DFT results

We ran LAK on N_i in an m-ZrO2(010) stack between TiN(001) electrodes with 5.5 O/nm² in excess (0.7 Å from the terminating plane of the electrode at interface 1, density per area 9.2×10¹³ cm⁻²) (remark: one site in one model; includes a wider rearrangement of the stack; another form of the defect shifts it differently; only its sign was checked against measurements) and found that its change in n-type Schottky barrier height, ΔSBH_n (positive with rising EWF) is 0.11 eV.
We ran HSE on interstitial F in a stack of monoclinic HfO2(001) between Ti3AlC(001) electrodes (4.1 Å inside the electrode from interface 1, 7.5×10¹³ per cm²) (remark: one site in one model; run without spin; only its sign was checked against measurements) and found that its change in n-type Schottky barrier height, ΔSBH_n (positive with rising EWF) is -0.01 eV.
We ran LAK on interstitial O in a TaN(001)/m-HfO2(001)/TaN(001) stack (3.4 Å deep in the electrode from interface 1, areal density 7.5×10¹³ cm⁻²) (remark: one site in one model; includes a wider rearrangement of the stack; only its sign was checked against measurements) and found that its change in n-type Schottky barrier height, ΔSBH_n (positive with rising EWF) is -0.01 eV.
When F on O's site in a stack of monoclinic HfO2(010) between Pt(111) electrodes (distance to the outermost electrode plane 2.4 Å, interface 1, neighbours: 2 Hf, 1 Pt, sheet density 9.4×10¹³ cm⁻²) is calculated with r²SCAN (remark: one site in one model; only its sign was checked against measurements), the change in n-type Schottky barrier height, ΔSBH_n (positive with rising EWF) is -0.13 eV.
When O on N's site in a stack of amorphous HfO2 between TiN(111) electrodes with 5.2 more O per nm² (3.6 Å inside the electrode from interface 1, at a site bonded to 6 Ti, 8.6×10¹³ per cm²) is calculated with HSE (remark: one site in one model; run without spin; only its sign was checked against measurements), the change in n-type Schottky barrier height, ΔSBH_n (positive with rising EWF) is -0.01 eV.
We ran GGA-PBEsol on an interstitial O defect in a metal/orthorhombic Hf0.5Zr0.5O2/metal sandwich with W(001) as both electrodes (1.6 Å from the terminating plane of the electrode at interface 2, density per area 7.5×10¹³ cm⁻²) (remark: one site in one model; the oxide holds a little charge at the Fermi level; only its sign was checked against measurements) and found that its change in n-type Schottky barrier height, ΔSBH_n (positive with rising EWF) is -0.01 eV.
When carbon interstitial in an molybdenum(110)/amorphous Al2O3/molybdenum(110) stack (1.3 Å from the terminating plane of the electrode at interface 1, density per area 8.9×10¹³ cm⁻²) is calculated with r²SCAN (remark: one site in one model; includes a wider rearrangement of the stack; another form of the defect shifts it differently; only its sign was checked against measurements), the change in n-type Schottky barrier height, ΔSBH_n (positive with rising EWF) is -0.24 eV.
We ran LAK on Al on Ti's site in a stack of amorphous Ta2O5 between TiN(001) electrodes with 5.2 more O per nm² (in the electrode's outer plane at interface 1, at a site bonded to 5 N + 1 O, 8.6×10¹³ per cm²) (remark: one site in one model; only its sign was checked against measurements) and found that its change in n-type Schottky barrier height, ΔSBH_n (positive with rising EWF) is 0.08 eV.